Computed values

[DFT (r2SCAN)] Ga₃Ni₈TiMg₃Ge (Pm3̄m): net spin moment = 0.0 Bohr magnetons per atom
[DFT (r2SCAN)] LaSr₂GeN (Pnma): net spin moment = 0.0 Bohr magnetons per atom